First-principles data

Within DFT-PBEsol, cubic C3NTi3V (space group I4132) is found to have a net moment of 0.00 μB per atom.
Within DFT (r2SCAN), the (110) surface of orthorhombic neodymium iridate (Nd2Ir2O7) (space group Imm2) is found to have a surface energy of 1.23 J/m².
Within DFT (r2SCAN), La2SeS2 (space group Pnma) is found to have a net moment of 0.00 μB per atom.
hexagonal TiTaN2 (titanium tantalum nitride) (space group P-6m2) was studied in DFT (r2SCAN), where its energy of formation equals -1.49 eV per atom.
The (100) surface of RaB2O4 (space group Pnnm) was studied in r²SCAN+rVV10, where its surface energy equals 0.81 J/m².
La2Pd12P7 (space group P-6) was studied in r²SCAN+rVV10, where its energy of formation equals -0.77 eV per atom.
Within r²SCAN+rVV10, hexagonal CuISiSr2 (space group P63/mmc) is found to have a volume of 28.4 Å³ per atom.
Within r²SCAN+U ΔSCF, scaled to measurement, SrCaW2O8 (space group C2/m) is found to have an estimated energy of Ce³⁺'s lowest 4f-5d absorption of 3.58 eV.
trigonal Mn2O7Se (space group P-3) was studied in r²SCAN+U+rVV10, where its bulk modulus equals 46 GPa.
rhombohedral Ge2Ir4O3 (space group R-3m) was studied in DFT (r2SCAN), where its density equals 10.91 g/cm³, its energy above competing phases equals 423 meV/atom, its cohesive energy equals 5.50 eV/atom and its states at Fermi level equals 0.51 per eV per atom.
tetragonal Ba-Ir-Ga-Al compound BaIr2GaAl (space group P4/nmm) was studied in r²SCAN+rVV10, where its shear modulus equals 23 GPa and its Young's modulus equals 53 GPa.
cubic K2Se3Te (space group P213) was studied in r²SCAN+rVV10, where its bulk modulus equals 13 GPa.